We ran r²SCAN on an isolated O solute atom in cubic Sc3TaC4 (Pm-3m, cubic) and found that its heat of solution of oxygen on the carbon sublattice is -8.22 eV, its solution energy of O on the C site at saturation is -1.73 eV and its change in supercell volume on replacing one carbon atom with oxygen is -3.1 Å^3. We ran r²SCAN on a (001)-oriented surface of orthorhombic Ac3SnS2 (Pmma, orthorhombic) and found that its specific surface energy is 0.6 J m⁻². We ran r²SCAN on a (111)-oriented surface of orthorhombic IrSiP (Pmn21, orthorhombic) (remark: may be polar) and found that its specific surface energy is 1.7 J m⁻². We ran r2SCAN+rVV10 on Zn4TeSe3 (P3m1) and found that its crystallographic density Dx is 5.45 g/cm3, its energy relative to competing phases is 28 meV per atom and its cohesive energy of the solid is 2.89 eV per atom. We ran HSE06 on hexagonal WMoSe3S (P-6m2, hexagonal) and found that its atomic volume is 22 Å³/atom. When hexagonal KZr4AlC2O2 (P63/mmc, hexagonal) is calculated with r²SCAN, the crystallographic density Dx is 5.31 g/cm3, the cohesive energy of the solid is 6.44 eV per atom and the DOS at the Fermi level is 0.285 per eV per atom. We ran r²SCAN on orthorhombic ThCo2AsN (Cmcm, orthorhombic) and found that its crystallographic density Dx is 10.06 g/cm3, its cohesive energy of the solid is 5.43 eV per atom and its DOS at the Fermi level is 0.276 per eV per atom. We ran r²SCAN on cubic Pt3Ti2Ta2O12 (Pn-3, cubic) and found that its ΔHf is -2.2 eV per atom. When tetragonal Ba2ScMoO6 (I4/mmm, tetragonal) is calculated with r2SCAN+U, the atomic volume is 14 Å³/atom. In the lab, OsP4 (P-1) shows a band gap of 0.6 eV (h, triclinic, powder, 450 to 500 K, thermal gap, twice the resistivity activation energy, resistivity vs temperature). We ran HSE06 on β-OsP4 (P-1) and found that its computed smallest direct gap is 2.22 eV. We ran r²SCAN on trigonal Mg7Nb2O6N3 (P-3m1, trigonal) and found that its ΔHf is -2.4 eV per atom. We ran r²SCAN on a (01-11)-oriented surface of trigonal Th2ZrO6 (P-3m1, trigonal) and found that its specific surface energy is 0.8 J m⁻². When a (10-11)-oriented surface of hexagonal WCS (P63mc, hexagonal) is calculated with r²SCAN (remark: may be polar), the specific surface energy is 1.8 J m⁻². We ran r²SCAN on the (100) surface of Mn3Os2Si (Immm) and found that its specific surface energy is 2.2 J m⁻². We ran r²SCAN on a neutral zinc monovacancy in tetragonal Ta5PtZn2 (P-4m2, tetragonal) (Zn-rich chemical potentials) and found that its defect formation energy is 2.9 eV. We ran r2SCAN+rVV10 on hexagonal Nb5Ge3C (P63/mcm, hexagonal) and found that its crystallographic density Dx is 8.42 g/cm3, its energy relative to competing phases is -12 meV per atom, its cohesive energy of the solid is 6.61 eV per atom and its DOS at the Fermi level is 0.39 per eV per atom.